LDA gives wurtzite GaN with Mg on 12.5% of the cation sites and Si on 12.5% of the cation sites (stress-free, one quasi-random Ga36Mg6Si6N48 cell, uniform polarization reversal through the layered hexagonal structure) (remark: not checked against measurements) a switching barrier of 408.1 meV per formula unit, an energy of the reversed state relative to the start, with the dopants left in place of 1.5 meV per formula unit and a spontaneous polarization (half the charge switched along c) of 137.0 μC/cm².
LAK on r²SCAN geometries gives As-substituted 3C-SiC (F-43m, 1.56% of the Si sublattice, dopant concentration 7.6×10²⁰ cm⁻³) (periodic array of neutral dopants, at the undoped r2SCAN lattice, no spin-orbit coupling) (remark: the same calculation in HSE06 missed its lab check) a calculated change in the band gap on doping (between the host-like band edges) of -0.029 eV.
B3LYP-D4/C-PCM predicts that Ge–Si bond oxidation in Ge(SiH$_3$)(OH)$_2$-SiH$_3$ (SiGe cluster model) by aqueous Br$_2$ (3 further explicit waters, etchant at 1 mol/L, one-step oxidation) (remark: this method missed its lab check; ωB97M-V's barriers for Ge and SiGe are far above those from measured etch rates) has a Gibbs energy rise at 25 °C (between the two points that set ωB97M-V's barrier) of 63.5 kJ/mol.
RPBE ΔSCF on r²SCAN+rVV10 geometries predicts that a Mo atom (in C5MoO5; bonded to 3 C and 2 O, and to 3 Ir of the surface) of reacted Mo(CO)6 (split into C5MoO5 (on Ir and O) and CO (on Ir)) on O-covered Ir(111) (0.25 ML, fcc sites, 2×2) (coverage 0.98 per nm²) (remark: its lab check passed, but had no case like this; its calibration, in a metal, may not carry over; other products may be lower; less sure for a transition metal in a compound) has a core-level Mo 3d5/2 binding energy (from the Fermi level, calibrated to one measured line) of 228.23 eV.